Calculated properties

Formula; Case; Method; Result
intermediate of the gas-phase ligand exchange IrCp(CO)2 + AlH3 → IrH(CO)2 + AlH2Cp; singlet state, old and new bonds both present; ωB97X-D3(BJ); "d(Al–C) for the bond formed by the reaction 2.13 Å; Mayer bond order for the aluminum–carbon bond established in the course of the reaction 0.82"
gaseous AlMe2(NMe3)⁻; singlet, anion of: dimethyl(trimethylamine)aluminium; ωB97X-D3(BJ); "Al–C distance (center to ligand) 2.066 Å; Al–N interatomic distance 2.578 Å; carbon–aluminum–carbon angle 99 degrees; minimum C-Al-N angle 89 degrees; maximum C-Al-N angle 90 degrees"